First-principles data

When the cesium lithium thorium bromide CsLiThBr₆ (P3̄1c) is calculated with r2SCAN+rVV10, the E(VB) − E(VB−1) is 0.00 eV.